Simulation summary

HSE06 on r2SCAN geometries run on low-density amorphous structure of InGaZnO4 at 5.24 grams per cubic centimetre, Zn atom (bonded to 4 O; 3.95 Å from the defect) at an O vacancy holding two H (charge 0; as two H on metals; the missing O was bonded to 2 Ga and 2 Zn; nearest metals Ga at 1.8 Å, Zn at 2.1 Å, Ga at 2.7 Å, Zn at 2.7 Å and Zn at 3.6 Å) (remark: such values missed their lab check; a learned potential made the glass; includes a lasting rearrangement of the glass) finished: quadrupole coupling C_Q of ⁶⁷Zn = -24.3 MHz
r²SCAN run on amorphous In-Zn oxide (In:Zn = 1:3), Zn atom (bonded to 4 O; 3.24 Å from the defect) at interstitial H (charge -1; as H on metal; nearest metals Zn at 1.7 Å, Zn at 1.7 Å, Zn at 2.5 Å, Zn at 2.7 Å and Zn at 2.8 Å) (remark: such values missed their lab check; a learned potential made the glass; usually not the lowest form at this charge) finished: quadrupole coupling C_Q of ⁶⁷Zn = 25.2 MHz, field-gradient asymmetry η = 0.45
HSE06 on r2SCAN geometries run on amorphous In-Zn-O with In:Zn = 1:1, Zn atom (bonded to 4 O; 3.48 Å from the defect) at an O vacancy holding two H (charge 0; as two H on metals; the missing O was bonded to 4 In; nearest metals In at 2.1 Å, In at 2.1 Å, In at 2.3 Å, In at 2.5 Å and In at 3.5 Å) (remark: such values missed their lab check; a learned potential made the glass; includes a lasting rearrangement of the glass) finished: quadrupole coupling C_Q of ⁶⁷Zn = 20.3 MHz
HSE06 on r2SCAN geometries run on non-crystalline In–Ga–Zn oxide with [In]:[Ga]:[Zn] = 1:1:2, Zn atom (bonded to 4 O; 3.26 Å from the defect) at an O vacancy holding one H (charge +1; as H on metal; the missing O was bonded to 1 In, 1 Ga and 1 Zn; nearest metals Ga at 1.6 Å, In at 2.1 Å, Zn at 2.4 Å, Zn at 3.2 Å and Zn at 3.3 Å) (remark: such values missed their lab check; a learned potential made the glass) finished: quadrupole coupling C_Q of ⁶⁷Zn = -16.0 MHz
r²SCAN run on non-crystalline In–Ga–Zn oxide with [In]:[Ga]:[Zn] = 1:1:4, Zn atom (bonded to 4 O; 2.74 Å from the defect) at interstitial H (charge -1; as a hydroxyl; nearest metals Ga at 2.5 Å, Zn at 2.6 Å, Zn at 2.6 Å, In at 2.6 Å and Zn at 2.7 Å) (remark: such values missed their lab check; a learned potential made the glass; it may ionize in a larger cell; metals trap two of the electrons, and in HSE06 such forms are almost never as stable as charge +1) finished: quadrupole coupling C_Q of ⁶⁷Zn = -14.7 MHz, field-gradient asymmetry η = 0.56
LAK on r2SCAN geometries run on non-crystalline In–Ga–Zn oxide with [In]:[Ga]:[Zn] = 2:1:1, Zn atom (bonded to 4 O; 3.86 Å from the defect) at interstitial H (charge -1; as H on metal; nearest metals Zn at 1.7 Å, Zn at 1.8 Å, In at 2.1 Å, In at 3.1 Å and In at 3.3 Å) (remark: such values missed their lab check; a learned potential made the glass; usually not the lowest form at this charge) finished: quadrupole coupling C_Q of ⁶⁷Zn = 31.2 MHz
LAK on r2SCAN geometries run on amorphous In-Ga-Zn oxide (In:Ga:Zn = 1:3:6), Zn atom (bonded to 4 O; to 3 O without the defect; 2.63 Å from the defect) at interstitial H (charge -1; as a hydroxyl; nearest metals Zn at 2.5 Å, Zn at 2.6 Å, Zn at 2.7 Å, Ga at 2.8 Å and Ga at 2.8 Å) (remark: such values missed their lab check; a learned potential made the glass; metals trap two of the electrons, and in HSE06 such forms are almost never as stable as charge +1) finished: quadrupole coupling C_Q of ⁶⁷Zn = 28.5 MHz
LAK on r2SCAN geometries run on amorphous In-Zn oxide (In:Zn = 1:5), Zn atom (bonded to 4 O at 1.89 to 2.31 Å), defect-free, quenched sample 2 (remark: such values missed their lab check; a learned potential made the glass; the sign means little, as η is near 1) finished: quadrupole coupling C_Q of ⁶⁷Zn = 36.4 MHz